## a-In-Ga-O (cation ratio In:Ga = 3:1), O atom (bonded to 3 In and 1 Ga; 2.83 Å from the defect) at interstitial H (charge -1; as H on metal; nearest metals Ga at 1.5 Å, Ga at 3.0 Å, In at 3.0 Å, Ga at 3.1 Å and Ga at 3.2 Å)
r2SCAN meta-GGA results
remark: not checked against measurements; a learned potential made the glass; usually not the lowest form at this charge; without the cell's charged background, about 0.2 eV higher per unit of positive charge; with the core hole its sign may differ
initial-state oxygen 1s core-electron binding energy minus its mean value in the film without defects: 0.35 eV
ΔE_B(O 1s, initial state) with respect to the same site in the defect-free cell: -0.08 eV

## amorphous SiO2 with 4.1 OH per nm², hexanethiol adsorbed, 1.45 nm² cell
HSE06-D3(BJ)//r²SCAN+rVV10 results
remark: not checked against measurements; one patch of a glass that a learned potential made; the slab has a lower form
ΔE_ads for the molecularly adsorbed state (negative = stable): -1.16 eV

## amorphous InGaZnO4 of low density (5.24 g/cm³), O atom (bonded to 1 In and 2 Ga; 3.28 Å from the defect) at an O vacancy holding one H (charge +1; as H on metal; the missing O was bonded to 1 In, 1 Ga and 1 Zn; nearest metals In at 2.1 Å, Zn at 2.4 Å, Ga at 3.3 Å, In at 3.5 Å and Zn at 3.7 Å)
LAK on r²SCAN geometries results
remark: such values missed their lab check; a learned potential made the glass; includes a lasting rearrangement of the glass
C_Q (e²qQ/h) of ¹⁷O: 5.51 MHz

## clean TiN(100), reaction Mo(NMe2)4 → C8H23MoN4* + H* (by C-H scission, on the surface's metal atoms; Mo(NMe2)4 = tetrakis(dimethylamido)molybdenum) at a full inhibitor layer of bis(dimethylamino)dimethylsilane (bound by SiMe2(NMe2)2 → SiC4H12N* + C2H6N*; 1.1 per nm²), 1.78 nm² cell, gas at 10 Pa
transition-state theory on optB88-vdW//r²SCAN+rVV10 results
remark: not checked against measurements; its electronic state is in doubt; other bonds change too; with estimated vibrations
log10(k_rev/s⁻¹) at 250 °C: 3.5

## clean RuAl(110), O atom (bonded to W, and to Al and Ru of the surface) of intact adsorbed WOCl4, coverage 1.00 per nm²
r²SCAN ΔSCF on r²SCAN+rVV10 geometries results
remark: not checked against measurements; at best metastable, as a reacted form is lower
O 1s XPS chemical shift referenced to O bonded to W in the free WOCl4 molecule after addition of the adsorbate-free surface's work function: -3.31 eV
O 1s BE shift, initial-state part (adsorbate-free surface WF added, reference: O bonded to W in gas-phase WOCl4): -0.66 eV
final-state relaxation contribution to the O 1s chemical shift from oxygen bonded to tungsten in the free WOCl4 molecule, vacuum-referenced by adding the adsorbate-free surface's work function: -2.65 eV

## In4NiLa (No. 63), r2SCAN structure, axes a < c < b
HSE06 hybrid DFT results
resistivity–mean free path product for transport along a, constant-λ approximation: 15.7 ×10⁻¹⁶ Ω m²
resistivity–mean free path product for transport along b, constant-λ approximation: 30.4 ×10⁻¹⁶ Ω m²
ρ₀λ product along c (constant mean free path approximation): 18.7 ×10⁻¹⁶ Ω m²
resistivity-mean free path product ρλ in the constant-λ approximation (from the orientationally averaged conductivity): 20.0 ×10⁻¹⁶ Ω m²

## HfO2 (polar orthorhombic Pca2₁) doped with Y on 6.25% of the cation sublattice and charge-balanced by vacancies on 1.56% of O sites, (001) film at +1% biaxial strain, one quasi-random Hf30Y2O63 cell
DFT (PBEsol) results
remark: not checked against measurements
⟨ε^S⟩, static relative permittivity: 23.4
static dielectric constant normal to the film at fixed strain: 23.8
mean electronic dielectric constant: 5.06
low-frequency dielectric constant along [100], the long axis, at constant strain: 20.6
b-axis static k value at fixed strain: 25.7
static k value along the polar c axis at fixed strain: 23.8

## V_OH defect (one H inside an O vacancy) in a-In-Ga-Zn-O with In:Ga:Zn = 1:4:1, charge -1, with H bonded to Ga at 1.60 Å, In at 2.12 Å, and 2.51 Å from the nearest O
r2SCAN meta-GGA results
remark: a learned potential made the glass; this method's wavenumbers just missed their lab check
ω_max of H (harmonic): 1791 cm⁻¹
q_Bader(H): -0.45 e

## gas-phase reaction AlH2(CH3CH(CH3)O) → AlH2(CH3CHO) + CH3
rev-vdW-DF2//PBE0-D3(BJ) results
remark: not checked against measurements
heat of reaction, ΔH, at 298 K: 339.0 kJ/mol

## SiCl4 adsorbed on hydroxylated bixbyite Y2O3(111), with 3.1 bridging OH per nm², coverage 0.52 per nm², intact
RPA+rSE@PBEsol//r²SCAN+rVV10 results
remark: not checked against measurements; at best metastable, as a reacted form is lower in r2SCAN+rVV10
E_ads (negative for stable adsorption): -1.94 eV

## NbC (No. 225), 1/2[110](001) slip
RPBE on r²SCAN geometries results
remark: not checked against measurements
unstable stacking-fault energy, relaxed only along the normal: 2079 mJ/m²

## the aqueous cleavage of the Si-O bond of Si(OSi(OH)3)(OH)2-OSi(OH)3 (a cluster model of SiO2) by HF2⁻, 3 further explicit waters, etchant at 1 mol/L, associative path
PBE0-D3(BJ)/SMD//B3LYP-D4 results
remark: this method missed its lab check
Δ‡G at 25 °C (greatest increase from the reactants or any preceding local minimum): 49.1 kJ/mol
log10(k_Eyring/s⁻¹) per bond at 25 °C with 1 mol/L etchant: 4.2

## an isolated pair of neutral Xe and La atoms, lowest electronic state found, classical scattering by the repulsive part of the potential, by centre-of-mass energy
scalar-relativistic CCSD(T) results
remark: not checked against measurements; less sure, as one determinant describes the pair poorly
transport cross-section σ_tr at E = 100 eV: 7.01 Å²
transport cross-section σ_tr at E = 300 eV: 4.18 Å²
transport cross-section σ_tr at E = 1000 eV: 2.21 Å²
transport cross-section σ_tr at E = 3000 eV: 1.16 Å²

## theta-Al2O3, point defect V_Al, charge -1, spin 1, on the Al site with 4 O at a mean 1.77 Å, about C2h symmetry, nucleus: Al with 4 O at 1.75 to 1.80 Å, 3.12 Å from the atom with the most spin, mean of 4 alike
HSE06 hybrid DFT results
remark: the isotropic part lacks core polarization
isotropic component of the aluminum-27 hyperfine interaction: -0.54 MHz
²⁷Al anisotropic hyperfine constant b (A∥ = a + 2b): 0.29 MHz

## gaseous SnH3(NHtBu), name: (tert-butylamido)trihydridotin
binary-encounter-Bethe (BEB) theory on Hartree-Fock orbitals with an ωB97M-V threshold results
remark: not checked against measurements
peak electron-impact TICS: 17.8 Å²
incident electron energy at maximum ionization cross section: 71 eV

## bare Cu(111), reaction [C6H4N3]* + HfCp(NMe2)3 → NMe2* + [C6H4N3]Hf(C5H5)(NMe2)2* (HfCp(NMe2)3 = (cyclopentadienyl)tris(dimethylamido)hafnium) at a full inhibitor layer of benzotriazole (bound by benzotriazole → C6H4N3* + ½ H2; 4.7 per nm²), 1.48 nm² cell
optB88-vdW//r²SCAN+rVV10 results
remark: not checked against measurements; a structure isn't fully relaxed; a surface atom is drawn up, over an unknown barrier; from a constrained structure, not a true saddle
energy of the transition state with respect to the separated reactants: 5.85 eV
energy barrier with respect to the adsorbed state: 6.67 eV